Computed values

Task: estimate the Stillinger-Weber (force field) result for Zn5STe4 (Imm2).
Answer: incompressibility 69 GPa

Q: What does HSEsol give for Au5PbGe (P4/mmm)?
A: The incompressibility is 112 GPa.

Task: estimate the GGA-PBEsol result for Mg3Hg2Se5 (I-4m2).
Answer: incompressibility 49 GPa

Task: estimate the rVV10 result for Ge6H16O4P2 (P-1).
Answer: incompressibility 13 GPa

Task: estimate the r²SCAN result for ScAgO2 (P63/mmc).
Answer: incompressibility 136 GPa

Q: What does PET-OMat-S (machine-learned potential) give for Pd2PtCo5 (Cmmm)?
A: The incompressibility is 159 GPa.

Q: What does DFT-LDA give for CuGa2PS2 (I-4m2)?
A: The incompressibility is 93 GPa.

Q: What does r²SCAN give for Hg7In (Fm-3m)?
A: The incompressibility is 22 GPa.

Task: estimate the GGA-PBEsol result for Pb2FeH6 (Fm-3m).
Answer: incompressibility 58 GPa

Q: What does SevenNet-l3i5 (machine-learned potential) give for AgCuF6 (R-3)?
A: The incompressibility is 25 GPa.

Q: What does GGA-PBEsol give for ScNi2TaO6 (R3)?
A: The incompressibility is 191 GPa.

Task: estimate the GGA-PBEsol result for MgCdHg2S4 (R3m).
Answer: incompressibility 60 GPa